La₃Pd₄Ga₂ [C2/m] was studied in r2SCAN, where its elastic tensor component C46 equals 3.0 GPa.

TiPdCuZn [F-43m] was studied in r2SCAN, where its elastic tensor component C11 equals 175 GPa, its elastic tensor component C12 equals 147 GPa and its elastic tensor component C44 equals 75.2 GPa.

Within r2SCAN+rVV10, claudetite II (As2O3) [P21/c] is found to have an elastic tensor component C44 of 8.5 GPa, an elastic tensor component C55 of 13.2 GPa, an elastic tensor component C66 of 21.7 GPa, an elastic tensor component C15 of 5.1 GPa, an elastic tensor component C25 of 1.8 GPa and an elastic tensor component C35 of 1.6 GPa.

Within r2SCAN, Hg2SnSiP4 [I-4] is found to have an elastic tensor component C11 of 108 GPa, an elastic tensor component C12 of 54.9 GPa, an elastic tensor component C13 of 59.2 GPa, an elastic tensor component C33 of 103 GPa, an elastic tensor component C44 of 50.3 GPa and an elastic tensor component C66 of 48.9 GPa.

Within r2SCAN, Ru₂TaIn [P4/mmm] is found to have an elastic tensor component C11 of 359 GPa, an elastic tensor component C12 of 197 GPa, an elastic tensor component C13 of 142 GPa, an elastic tensor component C33 of 325 GPa, an elastic tensor component C44 of 106 GPa and an elastic tensor component C66 of 119 GPa.

Within r2SCAN, Sm₂CuAs₃O [Pnma] is found to have an elastic tensor component C44 of 69.2 GPa, an elastic tensor component C55 of 38.9 GPa and an elastic tensor component C66 of 27.8 GPa.

Within r2SCAN, BiMgIO₆ [P312] is found to have an elastic tensor component C11 of 224 GPa, an elastic tensor component C12 of 104 GPa, an elastic tensor component C13 of 87.8 GPa, an elastic tensor component C33 of 175 GPa, an elastic tensor component C44 of 70.7 GPa and an elastic tensor component C15 of -24.9 GPa.

Within r2SCAN, Sr₂CuAg₂ [C2/m] is found to have an elastic tensor component C11 of 53.0 GPa, an elastic tensor component C12 of 28.3 GPa, an elastic tensor component C13 of 20.9 GPa, an elastic tensor component C22 of 61.0 GPa, an elastic tensor component C23 of 29.8 GPa and an elastic tensor component C33 of 54.0 GPa.

HgAl₂S₄ [I4̄] was studied in r2SCAN, where its elastic tensor component C11 equals 62.6 GPa, its elastic tensor component C12 equals 29.7 GPa, its elastic tensor component C13 equals 36.6 GPa, its elastic tensor component C33 equals 63.2 GPa, its elastic tensor component C44 equals 33.5 GPa and its elastic tensor component C66 equals 31.5 GPa.

Rh₄ZnAl₃ [Pmmm] was studied in r2SCAN, where its elastic tensor component C11 equals 358 GPa, its elastic tensor component C12 equals 139 GPa, its elastic tensor component C13 equals 139 GPa, its elastic tensor component C22 equals 368 GPa, its elastic tensor component C23 equals 124 GPa and its elastic tensor component C33 equals 367 GPa.

Lu₅Ga₃O [I4/mcm] was studied in r2SCAN, where its elastic tensor component C11 equals 158 GPa, its elastic tensor component C12 equals 27.5 GPa, its elastic tensor component C13 equals 49.4 GPa, its elastic tensor component C33 equals 136 GPa, its elastic tensor component C44 equals 71.3 GPa and its elastic tensor component C66 equals 57.0 GPa.

Within r2SCAN, Sr₂PtCuAl₄ [Amm2] is found to have an elastic tensor component C44 of 28.6 GPa, an elastic tensor component C55 of 30.7 GPa and an elastic tensor component C66 of 64.8 GPa.

Within r2SCAN, Sr₅Si₇ [P6̄2m] is found to have an elastic tensor component C11 of 101 GPa, an elastic tensor component C12 of 30.6 GPa, an elastic tensor component C13 of 26.5 GPa, an elastic tensor component C33 of 112 GPa and an elastic tensor component C44 of 23.9 GPa.

FeCoSi₂ [P2₁] was studied in r2SCAN, where its elastic tensor component C44 equals 153 GPa, its elastic tensor component C55 equals 153 GPa, its elastic tensor component C66 equals 152 GPa, its elastic tensor component C15 equals 2.0 GPa, its elastic tensor component C25 equals -2.1 GPa and its elastic tensor component C35 equals -0.6 GPa.

Within r2SCAN+rVV10, Bi4As3 [R-3m] is found to have an elastic tensor component C11 of 88.6 GPa, an elastic tensor component C12 of 41.7 GPa, an elastic tensor component C13 of 47.8 GPa, an elastic tensor component C33 of 45.1 GPa, an elastic tensor component C44 of 28.9 GPa and an elastic tensor component C14 of 19.4 GPa.

SrLaCu₄ [Pmmm] was studied in r2SCAN, where its elastic tensor component C11 equals 70.5 GPa, its elastic tensor component C12 equals 44.9 GPa, its elastic tensor component C13 equals 42.9 GPa, its elastic tensor component C22 equals 94.2 GPa, its elastic tensor component C23 equals 62.1 GPa and its elastic tensor component C33 equals 94.7 GPa.

Within r2SCAN, La2RhPt [P21/m] is found to have an elastic tensor component C46 of 4.4 GPa.

CaPt₂GaSn [P4/nmm] was studied in r2SCAN (remark: elastically unstable), where its elastic tensor component C11 equals 108 GPa, its elastic tensor component C12 equals 79.7 GPa, its elastic tensor component C13 equals 109 GPa, its elastic tensor component C33 equals 152 GPa, its elastic tensor component C44 equals 23.8 GPa and its elastic tensor component C66 equals -11.1 GPa.

Within r2SCAN, YCuSe₂ [P2/m] is found to have an elastic tensor component C11 of 111 GPa, an elastic tensor component C12 of 37.9 GPa, an elastic tensor component C13 of 31.8 GPa, an elastic tensor component C22 of 122 GPa, an elastic tensor component C23 of 31.6 GPa and an elastic tensor component C33 of 104 GPa.

Sr5SnSe6 [C2/m] was studied in r2SCAN+rVV10, where its elastic tensor component C11 equals 85.0 GPa, its elastic tensor component C12 equals 24.6 GPa, its elastic tensor component C13 equals 34.3 GPa, its elastic tensor component C22 equals 84.9 GPa, its elastic tensor component C23 equals 34.3 GPa and its elastic tensor component C33 equals 75.3 GPa.

CuNb3O8 [P21/c] was studied in r2SCAN, where its elastic tensor component C46 equals -2.5 GPa.

Within r2SCAN, Ca₂LaZn₂ [Cmcm] is found to have an elastic tensor component C44 of 21.2 GPa, an elastic tensor component C55 of 24.1 GPa and an elastic tensor component C66 of 13.7 GPa.

Within r2SCAN, Sc₄ZrIr₅ [P4/mmm] is found to have an elastic tensor component C11 of 286 GPa, an elastic tensor component C12 of 103 GPa, an elastic tensor component C13 of 143 GPa, an elastic tensor component C33 of 258 GPa, an elastic tensor component C44 of 81.3 GPa and an elastic tensor component C66 of 76.5 GPa.

Within r2SCAN, Ga₃Al₅ [Cmmm] is found to have an elastic tensor component C11 of 101 GPa, an elastic tensor component C12 of 68.1 GPa, an elastic tensor component C13 of 70.2 GPa, an elastic tensor component C22 of 92.3 GPa, an elastic tensor component C23 of 73.8 GPa and an elastic tensor component C33 of 87.7 GPa.

tin(II) bromide [P6₃/m] was studied in r2SCAN+rVV10, where its elastic tensor component C11 equals 22.1 GPa, its elastic tensor component C12 equals 7.2 GPa, its elastic tensor component C13 equals 12.6 GPa, its elastic tensor component C33 equals 38.6 GPa and its elastic tensor component C44 equals 14.6 GPa.

Within r2SCAN, Th₇Fe₃ [P6₃mc] is found to have an elastic tensor component C11 of 86.6 GPa, an elastic tensor component C12 of 45.8 GPa, an elastic tensor component C13 of 44.2 GPa, an elastic tensor component C33 of 98.0 GPa and an elastic tensor component C44 of 14.5 GPa.

Within r2SCAN+rVV10, C₇H₉BrClNO₄ [P1̄] is found to have an elastic tensor component C11 of 18.8 GPa, an elastic tensor component C12 of 9.9 GPa, an elastic tensor component C13 of 12.2 GPa, an elastic tensor component C22 of 18.4 GPa, an elastic tensor component C23 of 10.9 GPa and an elastic tensor component C33 of 25.2 GPa.

Within r2SCAN, LaMg4Pd [Pmma] is found to have an elastic tensor component C11 of 66.8 GPa, an elastic tensor component C12 of 42.8 GPa, an elastic tensor component C13 of 34.8 GPa, an elastic tensor component C22 of 59.5 GPa, an elastic tensor component C23 of 38.0 GPa and an elastic tensor component C33 of 79.7 GPa.

Within r2SCAN, Ni9S8 [Fm-3m] is found to have an elastic tensor component C11 of 153 GPa, an elastic tensor component C12 of 78.6 GPa and an elastic tensor component C44 of 41.1 GPa.

Ti₆Ir₅Pd [C2/m] was studied in r2SCAN, where its elastic tensor component C44 equals 88.1 GPa, its elastic tensor component C55 equals 88.8 GPa, its elastic tensor component C66 equals 71.2 GPa, its elastic tensor component C15 equals -10.9 GPa, its elastic tensor component C25 equals 19.0 GPa and its elastic tensor component C35 equals -8.0 GPa.

CaZnFe(AsO₄)₂(O₂) [P1̄] was studied in r2SCAN+U, where its elastic tensor component C45 equals 8.4 GPa, its elastic tensor component C46 equals -7.6 GPa and its elastic tensor component C56 equals -10.8 GPa.

Within r2SCAN, Hg2WO4 [C2/c] is found to have an elastic tensor component C46 of -0.3 GPa.